* ordered Cs0.25K0.75HgSb [P2/m]: PBEsol+D3 (remark: doubtful: it relaxed to a cell whose proportions differ from the given one's by over 8%) heat of formation -0.4 eV per atom